## Ge(100) (2×1) surface with two H per dimer, one on each dimer atom, reaction Ge-H* + SiCl4 → Ge-Cl* + SiHCl3 (ligand's swap with surface hydrogen), 1.28 nm² supercell
ωB97M-V//r²SCAN+rVV10 results
remark: not checked against measurements
energy barrier measured from the adsorbed state: 1.68 eV
apparent barrier referenced to separated reactants: 1.23 eV
energy barrier of the reverse surface reaction, from adsorbed products: 1.52 eV
overall energy barrier including desorption (largest rise from any state to a later one): 1.68 eV

## F-decorated α-quartz SiO₂(0001), 9.7 F per nm², etch step (*O)2SiF2 + F(g) → (*O)SiF3 + *O• (F• breaking the Si-O back bond, from the Si side), 1.44 nm² supercell
RPBE//r²SCAN+rVV10 results
remark: r2SCAN+rVV10 missed its lab check on barriers; semilocal DFT tends to lower or remove radicals' barriers
energy barrier from the adsorbed state: 0.19 eV
energy of the TS referenced to the separated reactants: 0.10 eV
activation energy of the reverse reaction: 0.62 eV

## β-Si₃N₄(0001) (NH₂: 6.0/nm², NH: 6.0/nm²), reaction N-AlMe(NH2)* + NH3 → N-Al(NH2)2* + CH4 (co-reactant's ligand exchange; following N-H* + AlMe3 → N-AlMe2* + CH4 and then N-AlMe2* + NH3 → N-AlMe(NH2)* + CH4; the grafted Al is bonded to one N and two NH2 of the surface), cell area 1.50 nm²
rev-vdW-DF2//r²SCAN+rVV10 results
remark: r2SCAN+rVV10 missed its lab check on barriers
reaction barrier with respect to the adsorbed initial state: 1.52 eV
E(TS) − E(separated reactants): 1.11 eV
reverse barrier, transition-state energy minus that of an intermediate: 2.20 eV

## OSG (SiCOH) with a Si-CH₂-Si to Si-O-Si ratio of 1:3 (Si₃₂C₁₆O₄₈H₃₂ cell), reaction Si-C + HBr → Si-Br + H-C of one molecule with one Si-C bond, at the bond with the most stable TS found
r²SCAN+rVV10 results
remark: barely checked against measurements; the glass is a bond-switching model; probably about 0.2 eV too low, to judge by coupled cluster on molecules
E_act with respect to the molecule's most favorable state next to the bond: 1.39 eV

## clean (110) face of GaAs, reaction GeH4(g) → GeH3* + H* (dissociative adsorption; GeH3 goes to the Ga atom and H to the As atom) at two bonded surface atoms (bare Ga and bare As), 1.35 nm² supercell
ωB97M-V//r²SCAN+rVV10 results
remark: r2SCAN+rVV10 missed its lab check on barriers
energy barrier measured from the adsorbed state: 1.47 eV
apparent barrier referenced to separated reactants: 1.08 eV
activation energy of the reverse reaction: 1.18 eV
energetic span δE, max(Ej − Ei) with state j after state i: 1.47 eV

## Ta(110) whose terrace holds 0.8 F atoms per nm², etch step *TaF4 + *F → TaF5(g) (the Ta is an adatom, and takes F from the terrace), 1.23 nm² supercell
rev-vdW-DF2//r²SCAN+rVV10 results
remark: not checked against measurements; a higher saddle may lie on the way; other bonds change too
Ea: 1.17 eV
transition-state energy relative to the adsorbed products: 0.84 eV
overall barrier including desorption (largest rise from any state to a later one): 2.85 eV

## slab of Si(110) whose top-layer atoms are each capped with one H, etch step (*Si)(*SiH)SiF2 + HF(g) + NH3(g) → (*Si)SiF3 + *SiH2 + NH3(g) (HF breaking the Si-Si chain bond, with NH3 as the proton's relay; once the site has reacted with 1 HF), cell area 1.25 nm²
HSE06-D3(BJ)//r²SCAN+rVV10 with a CCSD(T) cluster correction results
remark: r2SCAN+rVV10 missed its lab check on barriers
activation energy Ea with respect to the adsorbed reactant state: 0.96 eV

## otherwise hydrogen-terminated Ge(001) 2x1 surface, reaction Ge2H6(g) → GeH3* + GeH3* (dissociative adsorption; GeH3 goes to the Ge atom and GeH3 to the Sn atom) at neighbouring atoms of two dimers in one row (bare Ge and bare Sn), 2.56 nm² supercell
RPBE//r²SCAN+rVV10 results
remark: r2SCAN+rVV10 missed its lab check on barriers; a lower path may exist
energy barrier measured from the adsorbed state: 0.97 eV
apparent barrier referenced to separated reactants: 1.13 eV
activation energy of the reverse reaction: 2.24 eV
energetic span δE, max(Ej − Ei) with state j after state i: 1.13 eV